Calculated properties

mBJ gives ordered Ge0.125Si0.875 in Cmm2, #35 (at p = 3 GPa) a theoretical band gap of 0.91 eV.
DFT-PBEsol predicts that ZrHf2O6 in P-3m1, #164 (at p = 5 GPa) has a volume of 10.5 Å³ per atom.
PET-OMat-S (machine-learned potential) gives CuPtIr in P3m1, #156 a lowest optical phonon at the zone centre (negative if imaginary) of 76.88 cm⁻¹.
PBE+U predicts that Zn2Gd3Si3 in Cmcm, #63 has a volume of 20.3 Å³ per atom.
DFT-PBE predicts that VMoNb2O8 in Cmm2, #35 (remark: not the ground state; doubtful: the run may have ended in a false, metastable or unconverged electronic or spin state) has a density of states within about 0.4 eV of the Fermi level of 0.556 states/eV per atom, a spin polarisation near the Fermi level of 2.73 % and a largest spin moment on one atom of 0.080 μB.
DFT (r2SCAN) gives ordered Sn0.5Si0.5O2 in Pc, #7 ((001)-plane biaxial strain: -2%) (remark: doubtful) a hole mass (harmonic mean over directions) of 5.598 m_e.
DFT-PBEsol gives Ru2Co3AgAl6 in P-3m1 a density of states within about 0.4 eV of the Fermi level of 0.499 states/eV per atom, a spin polarisation near the Fermi level of -3.47 % and a largest spin moment on one atom of 0.411 μB.
DFT-PBEsol predicts that AlGaInP3 in Imm2, #44 (biaxially strained by +3% in the (001) plane, cell otherwise fixed) has a lowest optical phonon at the zone centre (negative if imaginary) of 77.19 cm⁻¹.
DFT-PBE predicts that ReWO6 in P4/mmm, #123 (at p = 3 GPa) has a lattice constant a of 3.798 Å, a lattice constant c of 7.600 Å, a density of 7.060 g/cm³, a mean distance to the nearest neighbour of 1.892 Å, a shortest distance from Re to its first shell of neighbours of 1.880 Å and a longest distance from Re to its first shell of neighbours of 1.899 Å.
DFT-PBEsol gives a 2D sheet of ordered PtS0.5Se1.5 a mean distance to the nearest neighbour of 2.440 Å, a height between the outermost atoms of 2.670 Å, a lattice constant a of 3.652 Å, a lattice constant b of 6.326 Å and a mean distance from the Pt site to its 6 nearest neighbours of 2.467 Å.
DFT-PBEsol gives a 2D sheet of TiBr3 (uniaxial strain εxx = +1.5%, x ∥ shortest lattice vector) a density of states within about 0.2 eV of the Fermi level of 0.572 states/eV per atom, a spin polarisation near the Fermi level of 99.89 %, a largest spin moment on one atom of 0.781 μB, an energy relative to the unstrained cell of 0.870 meV/atom and a uniaxial stress, positive in tension of 0.406 N/m.
DFT-PBE gives Mg4CdS4Te in R3m, #160 ((0001)-plane biaxial strain: -2%) an energy relative to the unstrained cell of 6.075 meV/atom and a mean in-plane stress, positive in tension of -1.887 GPa.